First-principles data

Crystal	Case	Method	Remark	Energy of mixing from HfSeTe and HfSTe as such sheets [meV/atom]
Hf4SeS3Te4	sheet	DFT-PBEsol	doubtful: it includes the strain energy of another functional's geometry	0.176
Hf2SeSTe2	two-dimensional structure	PET-OMAD-S (machine-learned potential)	doubtful: the cell and its end members may not have kept one structure	-1.006
Hf4Se3STe4	two-dimensional structure	DFT-HSE06	doubtful: it includes the strain energy of another functional's geometry	-2.538